Calculated properties

Cu3CoCl2F6 (C2/m) was studied in r²SCAN+U, where its mean Bader atomic volume of copper equals 9.8 Å³, its mean Bader atomic volume of cobalt equals 9.8 Å³, its mean Bader atomic volume of chlorine equals 23.7 Å³ and its mean Bader atomic volume of fluorine equals 13.5 Å³.
Within r²SCAN+rVV10, NH4TcO4 (I41/a) is found to have a mean Bader atomic volume of nitrogen of 14.2 Å³, a mean Bader atomic volume of hydrogen of 2.5 Å³, a mean Bader atomic volume of technetium of 10.6 Å³ and a mean Bader atomic volume of oxygen of 17.4 Å³.
Ca8RhAg2 (C2/m) was studied in DFT (r2SCAN), where its mean Bader atomic volume of calcium equals 24.3 Å³, its mean Bader atomic volume of rhodium equals 53.9 Å³ and its mean Bader atomic volume of silver equals 58.0 Å³.
Ra2PuS6 (P42/nmc) was studied in r²SCAN+rVV10, where its mean Bader atomic volume of radium equals 29.5 Å³, its mean Bader atomic volume of plutonium equals 18.2 Å³ and its mean Bader atomic volume of sulfur equals 27.5 Å³.